First-principles data

DFT-r2SCAN gives an O atom (bonded to 1 In and 2 Ga; 3.92 Å from the defect) at interstitial H (charge +1; as a hydroxyl; nearest metals Ga at 2.4 Å, Ga at 2.5 Å, Zn at 2.9 Å, Zn at 3.1 Å and Ga at 3.2 Å) in low-density amorphous InGaZnO4 (5.24 g/cm³) (remark: not checked against measurements; a learned potential made the glass; without the cell's charged background, about 0.2 eV higher per unit of positive charge; with the core hole its sign may differ) an initial-state chemical shift of the O 1s binding energy from its mean in the defect-free film of 0.12 eV and an initial-state oxygen 1s core-electron binding energy minus that of the same atom without the defect of 0.17 eV.

optB88-vdW//r2SCAN+rVV10 gives an inhibitor layer of butylsilane (bound by SiH3(nBu) → SiC4H10* + H2) on Ru(0001) (clean surface) (supercell area of 1.57 nm²) (remark: r2SCAN+rVV10 missed its lab check on layers' densities and losses; some protons have moved) a number of molecules per unit area at saturation (until sites run out or further molecules gain over 2.0 eV less than the first) of 6.3 molecules per nm².

rev-vdW-DF2 gives the band of the Ge-B stretch of BH2 bonded to Ge and Si (mixed with the bend of SiH bonded to B and two Si; one mode per cell) at the reacting site after the step BH3(g) → BH2* + H* (at the two atoms of one dimer (bare Si and bare Ge)) on Si(001)-(2×1):H surface (termination intact outside the sites involved) (simulation cell of 2.4 nm²) (remark: not checked against measurements; the product may have lower forms) an IIR per cell (E ⊥ surface) of 0.7 km/mol.

LAK on r2SCAN geometries gives a Ga atom (with a share of the trapped electrons; neighbours O at 1.82, 1.88 and 1.91 Å; nearest metal Ga at 2.63 Å; 1.57 Å from the defect) at an O vacancy (charge 0; the missing O was bonded to 1 In and 2 Ga; nearest metals Ga at 1.6 Å, Ga at 1.7 Å, In at 2.0 Å, Ga at 3.0 Å and Ga at 3.3 Å) in a-In–Ga–Zn–O with cation ratio In:Ga:Zn = 1:4:1 (remark: such values missed their lab check; a learned potential made the glass; the sign means little, as η is near 1) a ⁷¹Ga QCC (C_Q) of 15.3 MHz and an asymmetry parameter η of the electric field gradient tensor of 0.97.

PBEsol with a finer k-mesh on r2SCAN+rVV10 geometries gives a tetragonal P4mm PbTiO3(001) ferroelectric capacitor with Pt(001) electrodes under short-circuit boundary conditions (17 cation planes thick, ending in TiO2, fcc Pt strained to fit the film, abrupt single-domain model, with Nb in place of all the outermost cations at its top interface, polarized toward the top interface) (remark: the same calculation in HSE06 missed its lab check) a Schottky barrier for electrons ΦBn (P away from the contact) of 0.75 eV, an n-type Schottky barrier with polarisation pointing towards the interface of 0.56 eV, a Φp (P pointing away from the interface) of 0.95 eV and a hole barrier Φh at the interface with positive bound polarization charge of 1.14 eV.

DFT-r2SCAN gives antiperovskite Y3AlC (r2SCAN-relaxed structure) (remark: its Fermi surface is small, so slight doping could change this greatly) a ρ₀λ product (constant mean free path approximation) of 219 ×10⁻¹⁶ Ω m².

HSE06 ΔSCF on r2SCAN+rVV10 geometries gives a C atom (bonded to 2 O and C, and to O of the surface) of intact adsorbed CF3COOH on HfO2 (amorphous, 6.7 surface OH per nm²) (at a coverage of 0.84/nm²) (remark: its lab check passed, but had no case like this; one small patch, and a learned potential made the glass; at best metastable, as a reacted form is lower; a bond of the surface opens) a C 1s core-level binding energy (CLBE, from the surface's pre-adsorption vacuum level, aligned to one measured peak) of 294.26 eV.

DFT-PBEsol gives layered hexagonal phase of Al0.75Sc0.25N with silicon on 18.8% of the cation sites and a compensating cation-vacancy concentration of 6.25% of those sites, constrained to stay flat (zero pressure, one Al24Sc12Si9N48 SQS) (remark: not checked against measurements) a ΔE relative to wurtzite of 90.8 meV per formula unit.